Computed values

| Compound | Symmetry | Case | Functional | Remark | Result |
|---|---|---|---|---|---|
| ordered Zr1.5Ti1.5Te2 | Amm2, No. 38 | +2% [100] uniaxial strain | r2SCAN+D3(BJ) | - | lowest zone-centre optic mode frequency (negative when imaginary) 60.85 1/cm |
| BaCdMgSb2 | F222, No. 22 | - | MACE-MPA-0 (machine-learned potential) | - | Γ-point frequency of the computational cell's topmost phonon branch 215.7 1/cm; alloy formation enthalpy from the I4/mmm parent compounds BaMg2Sb2 and BaCd2Sb2 -10.04 meV atom⁻¹ |
| Ag4Au2TaNbS8 | P-4m2 | -2% biaxial strain in the (001) plane | RS-DDH | - | theoretical direct gap Eg,dir 2.938 eV |
| CsCu3SSe | P3m1, No. 156 | - | PET-OMAD-S (machine-learned potential) | - | average volume per atom 27.3 A^3/atom |
| YZrB4 | P6/mmm | - | DFT (PBEsol) | - | second-order elastic constant C33 393.2 GPa; second-order elastic constant C44 213.2 GPa; Poisson's ratio (Voigt–Reuss–Hill average) 0.133; aggregate compressional wave velocity VP 9.174 km s⁻¹; transverse wave speed cT in a polycrystalline solid 5.969 km s⁻¹; elastic-constant Debye temperature TD 879.1 K |
| PtS6SnTi | R3, No. 146 | - | r2SCAN+D3(BJ) | - | reciprocal of the direction-averaged inverse hole effective mass 1.039 mₑ |
| LaCO3F | P-62m | +2.4% shear strain between [0001] and [11-20] | DFT (PBEsol) | - | lowest zone-centre optic mode frequency (negative when imaginary) 53.50 1/cm; relative permittivity εr (electronic contribution, averaged over directions) 3.364; mean long-wavelength refractive index 1.834 |
| As2CdLi2Zn | R3m, No. 160 | - | PET-MAD-S 1.6 (machine-learned potential) | - | heat of formation -0.60 eV atom⁻¹ |
| GaLiTe2 | P3m1, No. 156 | - | rVV10 | - | average volume per atom 27.0 A^3/atom |
| LaGaGe | P6/mmm | - | MACE-MPA-0 (machine-learned potential) | without LO-TO splitting | ω_max(Γ) 219 1/cm |
| Cs2AgPbF6 | Fm-3m | - | DFT (PBEsol) | - | DOS within ~0.2 eV of EF 0.149 states/eV per atom; G_VRH 15.09 GPa; aggregate Young's modulus Y (VRH) 41.33 GPa; second-order elastic constant C11 77.45 GPa; second-order elastic constant C12 40.20 GPa; second-order elastic constant C44 13.11 GPa |
| GeLi2RaSe4 | I-42m, No. 121 | - | rVV10 | - | average volume per atom 27.5 A^3/atom |
| ordered SnS0.25Te0.75 | C2/m, No. 12 | - | hybrid DFT (HSE06) | - | heat of formation -0.27 eV atom⁻¹ |
| ordered Cd0.25Zn0.75O | P-4m2, No. 115 | - | BLYP | - | bulk elastic modulus 116 GPa |
| BeCdSeTe | Pmm2, No. 25 | biaxially strained by +1% in the (100) plane | HISS | - | lowest zone-centre optic mode frequency (negative when imaginary) 72.21 1/cm |
| CaLaRu2Sn2 | P4mm | +4.5% biaxial strain in the (001) plane, other dimensions held | HSE12s | without LO-TO splitting | ω_max(Γ) 190 1/cm |
| F8La2Sr | C2/m, No. 12 | - | DFT (PBEsol) | - | average volume per atom 14.9 A^3/atom |
| TaNO | C2/m | - | DFT (r2SCAN) | - | average bond length from Ta to its 6 closest atoms 2.056 Å |
| EuFeCoP2 | I-4m2 | - | DFT (PBEsol) | - | a-axis length 3.699 Å; c-axis lattice parameter 10.66 Å; crystallographic density Dx 7.488 g/cm3; ⟨dNN⟩ 2.348 Å |
| Al2SSe3Tl2 | P3m1, No. 156 | biaxially strained by -3% in the (0001) plane | evGW0@r2SCAN | - | theoretical direct gap Eg,dir 1.544 eV |
| VIr2Zn | P4/mmm | at 2 GPa | hybrid DFT (HSE06) | - | average volume per atom 13.6 A^3/atom |
| AgSiZn5 | P4/mmm, No. 123 | - | DFT (r2SCAN) | - | average volume per atom 15.6 A^3/atom |
| Ge2HfMo | Imm2, No. 44 | - | PBEsol+DMFT | - | highest long-lived on-site d-electron moment in the paramagnetic (PM) phase 0.248 μ_B; max. d-shell μ_inst 1.781 μ_B; quasiparticle mass enhancement 1/Z 1.127 |
| SiSrZn | P6_3/mmc, No. 194 | - | DFT (r2SCAN) | - | heat of formation -0.52 eV atom⁻¹ |